an interstitial O2 molecule in amorphous InGaZnO4 (cooled at 270 K/ps), mean over sites beside voids
functional: HISS
remark: a learned potential made the glass; not checked against measurements; it may sooner change its charge at most sites; a lower hop is often missed; one hop doesn't show how mobile it is
lowest single-jump migration energy E$_{m}$ of O$_{2}$ (charge 0): 1.64 eV

H_i defect in amorphous In-Sc oxide, cation ratio In:Sc = 5:1, site-averaged value
functional: HSE06
remark: a learned potential made the glass; not checked against measurements
lowest single-hop barrier for proton transfer to another O, charge +1: 0.64 eV

H_i defect in amorphous In-Sb oxide, cation ratio In:Sb = 5:1, site-averaged value
functional: HSE06 (relaxed in HSE06)
remark: a learned potential made the glass; not checked against measurements
lowest single-hop barrier for proton transfer to another O, charge +1: 0.70 eV

O vacancy occupied by a single H atom in amorphous In-Hf-Zn-O (In:Hf:Zn = 3:1:2), site-averaged value
functional: HSE06
remark: a learned potential made the glass; not checked against measurements
ΔE‡ of the lowest-barrier hop from H on metal to hydroxyl, defect charge +1: 1.39 eV
lowest single-jump barrier, M–H → M′–H, charge +1: 1.20 eV

Cl_O defect in a-In-Zn-O (In/Zn = 1/2), site-averaged value
functional: r2SCAN
remark: a learned potential made the glass; not checked against measurements; a lower hop is often missed; one hop doesn't show how mobile it is
lowest energy barrier for one Cl jump between sites at charge state +1: 1.90 eV

Cl_O defect in a-Ga-Zn-O (Ga/Zn = 2/1), site-averaged value
functional: DD-PBE0
remark: a learned potential made the glass; not checked against measurements; a lower hop is often missed; one hop doesn't show how mobile it is
lowest energy barrier for one Cl jump between sites at charge state +1: 1.82 eV